We ran HSE06 hybrid DFT on RbSnCl₃(100) surface in P2₁/m, no. 11 (10.9 Å film) and found that its EA is 2.29 eV. We ran HSE06 hybrid DFT on a Zr(Sc) center in a sheet of ScSe₂ (1 in 12) and found that its EA is 4.71 eV. We ran r²SCAN+rVV10 on a freestanding sheet of HgVO₃ in P1̄, no. 2 (2 layers) and found that its EA is 5.55 eV. When a sheet of GeTe is calculated with HISS (remark: doubtful), the EA is 3.40 eV. When a (100) surface slab of BaZrN₂ (about 10 Å thick, with Pb for the outermost Ba) is calculated with vdW-DF3-opt1, the EA is 2.95 eV. When a sheet of In2Ga4Te5Se in Cm (1 layer) is calculated with rVV10 (remark: doubtful), the EA is 3.98 eV. When a freestanding sheet of HfTe₅ in Cm, no. 8 (1 layer) is calculated with r²SCAN+D3(BJ), the EA is 4.34 eV. When a freestanding sheet of ScSiSe₃ in R3̄, no. 148 (2 layers) is calculated with HSE06+D3(BJ), the EA is 4.62 eV. When a (001) film of GeO2 (about 10 Å thick) is calculated with DFT (PBEsol), the EA is 5.59 eV. We ran revTPSS on Ca₂CrN₃(100) surface in P1̄, no. 2 (9.4 Å film) and found that its EA is 1.75 eV. We ran HSEsol on a (100) surface slab of SrZnAsF (about 8 Å thick) and found that its EA is 2.33 eV. When AcCN₂F(010) surface in P2₁/m, no. 11 (6.2 Å film) is calculated with r2SCAN meta-GGA, the EA is 1.00 eV.